Simulation summary

- 4H-SiC (P6_3mc, No. 186), defect pair of an As dopant on a Si site and a vanadium dopant on a Si site, 4H polytype, charge +1, spin 1/2, on the hexagonal site of Si and the quasi-cubic site of Si, about Cs symmetry, nucleus: C with 2 Si at 1.90 Å, 1 As at 1.91 Å and 1 V at 2.02 Å, 2.02 Å from the atom with the most spin: PBEsol on HSE06 geometries isotropic ¹³C hyperfine coupling constant -15.6 MHz, ¹³C anisotropic hyperfine parameter b (A∥ = a + 2b) 1.05 MHz, integrated spin magnetization in the atom's Voronoi volume 0.005 electrons
- cubic diamond (C), Mg_C–Si_C complex, charge -1, spin 1/2, about Cs symmetry, nucleus: C with 3 C at 1.45 to 1.53 Å and 1 Mg at 1.83 Å, 2.3 Å from the atom with the most spin: HSE06 isotropic ¹³C hyperfine coupling constant 125 MHz, ¹³C anisotropic hyperfine parameter b (A∥ = a + 2b) 35.9 MHz, integrated spin magnetization in the atom's Voronoi volume 0.286 electrons, site-projected net spin of s character (PAW sphere) 0.023 electrons, Np↑ − Np↓ in the atom's PAW sphere 0.193 electrons